{"formula": "Ba-Ag-Au-Bi compound Ba4AgAu2Bi", "sg": "R-3m", "xc": "PET-OMat-S (machine-learned potential)", "arithmetic mean of the Voigt and Reuss shear moduli [GPa]": 9.61, "Young's modulus (Voigt–Reuss–Hill average) [GPa]": 25.38, "elastic modulus C11 [GPa]": 42.23, "elastic modulus C12 [GPa]": 23.58, "elastic modulus C13 [GPa]": 17.92, "elastic modulus C33 [GPa]": 23.59}